PBEsol gives YRu<sub>4</sub>As<sub>6</sub>P<sub>6</sub> in R-3, rhombohedral a density of states within about 0.4 eV of the Fermi level of 0.252 states/eV per atom and an energy of mixing from YRu4P12 and YRu4As12 in the Im-3 structure of 28.91 meV/atom.
r2SCAN+D3(BJ)-ATM predicts that the neutral Vac<sub>Pt</sub> defect in Rh<sub>6</sub>PtGa in C2/m, monoclinic (calculated in a cell of 32 atoms) has a density of states within about 0.4 eV of the Fermi level of 1.109 states/eV per atom.